Calculations on anatase TiO2 (space group I41/amd) with SCAN (remark: doubtful: it includes the strain energy of another functional's geometry) yield an E_form of -3.40 eV/atom. Measurements on it find a formation enthalpy of -939.7 kJ/mol (anatase, 298 K).
With DFT (PBEsol), we obtain for intermetallic CrMn2 (space group Fmmm, no. 69) an E_form of 0.05 eV/atom.
Calculations on intermetallic RhCoCuNi (space group Cm, no. 8) with SevenNet-0 (machine-learned potential) yield an E_form of 0.10 eV/atom.
With RPBE, we obtain for MoCo3Ge4 (space group R3) (remark: doubtful: it includes the strain energy of another functional's geometry) an E_form of -0.02 eV/atom.
With DFT (PBEsol), we obtain for Au2CdSnS4 (gold cadmium tin sulfide) (space group I-42m, no. 121) an E_form of -0.21 eV/atom.
Calculations on Ga4O4TeSe (space group Cmmm, no. 65) with LAK (remark: doubtful: it includes the strain energy of another functional's geometry) yield an E_form of -1.00 eV/atom.
With PET-OMat-S (machine-learned potential), we obtain for MoSi3C4 (space group P3m1, no. 156) an E_form of 0.02 eV/atom.
With r2SCAN+D3(BJ), we obtain for NbMo3C2N2 (space group P3m1, no. 156) an E_form of -0.48 eV/atom.
With SevenNet-0+D3(BJ) (machine-learned potential), we obtain for Al4Te2SeS (space group P3m1) an E_form of -0.48 eV/atom.
Calculations on Nb4Cr4CN3 (space group Amm2, no. 38) with DFT (PBEsol) yield an E_form of -0.79 eV/atom.
Calculations on ScNbSe2Te2 (space group P-6m2, no. 187) with rev-vdW-DF2 yield an E_form of -0.78 eV/atom.
With PET-OMAD-S (machine-learned potential), we obtain for Ta3Si5 (tantalum silicide) (space group Pmmm, no. 47) an E_form of -0.32 eV/atom.
Calculations on Al2TeSe (space group R3m) with r2SCAN+rVV10 (remark: doubtful: it includes the strain energy of another functional's geometry) yield an E_form of -0.59 eV/atom.
Calculations on a free-standing 2D crystal of InGaS2 (indium gallium sulfide) with r2SCAN meta-GGA (remark: doubtful: it includes the strain energy of another functional's geometry) yield an E_form of -0.72 eV/atom.
Calculations on Ga5P2As2Sb (space group R3m, no. 160) with DFT-LDA yield an E_form of -0.29 eV/atom.
Calculations on ZrHfO4 (zirconium hafnium oxide) (space group P-4m2, no. 115) with LAK (remark: doubtful: it includes the strain energy of another functional's geometry) yield an E_form of -3.85 eV/atom.
Calculations on Pt8PI (space group P-4, no. 81) with DFT (PBE) yield an E_form of 0.09 eV/atom.
With r2SCAN meta-GGA, we obtain for Ti3V2Ge3 (space group P63/mcm) an E_form of -0.67 eV/atom.
With rSCAN, we obtain for GaAlAsSb (space group R3m) an E_form of -0.33 eV/atom.
Calculations on Ni9Pt2Co (space group P4/mmm) with DFT (PBE) yield an E_form of -0.04 eV/atom.
With TPSS, we obtain for La2BiAlO6 (lanthanum bismuth aluminum oxide) (space group P-6m2, no. 187) (remark: doubtful: it includes the strain energy of another functional's geometry) an E_form of -2.72 eV/atom.
With optB88-vdW, we obtain for Ba2ZrSnO6 (barium zirconium tin oxide) (space group Fm-3m, no. 225) (remark: doubtful: it includes the strain energy of another functional's geometry) an E_form of -3.20 eV/atom.
With PBE+D3, we obtain for Al3P2Sb (space group P3m1, no. 156) an E_form of -0.41 eV/atom.
Calculations on ZnCd3S3Se (space group P1, no. 1) (42% unlike-species pairs, P1 ordering) with SevenNet-0+D3(BJ) (machine-learned potential) yield an E_form of -0.68 eV/atom.
Calculations on TaWMoP3 (tantalum tungsten molybdenum phosphide) (space group R3, no. 146) with AM05 (remark: doubtful: it includes the strain energy of another functional's geometry) yield an E_form of -0.74 eV/atom.
With PET-MAD-S 1.6 (machine-learned potential), we obtain for Zr2TiC3 (zirconium titanium carbide) (space group P-3m1, no. 164) an E_form of -1.01 eV/atom.
Calculations on DyNiSb (dysprosium nickel antimonide) (space group F-43m, no. 216) with DFT (PBEsol) (remark: doubtful) yield an E_form of -0.87 eV/atom.
Calculations on ZrTi2Ta2N5 (space group R3m) with AM05 (remark: doubtful: it includes the strain energy of another functional's geometry) yield an E_form of -1.70 eV/atom.
Calculations on YNb (space group Pm-3m) with DFT (PBEsol) yield an E_form of 0.59 eV/atom.
With DFT (PBE), we obtain for AlIn3P2As2 (space group Pm) (remark: doubtful: it includes the strain energy of another functional's geometry) an E_form of -0.31 eV/atom.
Calculations on TaNbRu5Ir (space group Pmm2) with AM05 yield an E_form of -0.25 eV/atom.
With DFT (PBEsol), we obtain for GaPNSb (space group P3m1, no. 156) an E_form of -0.01 eV/atom.